DFT-r2SCAN predicts that substitutional Cl at the Ru site of the Σ5 (210)[001] symmetric tilt grain boundary in CsCl-type RuAl (X_Ru substitutional at the GB, distance to GB plane 0.2 Å, one X atom per 1.19 nm²) (remark: not checked against measurements) has an E_seg relative to a substitutional site in bulk RuAl (negative if bound) of -0.22 eV.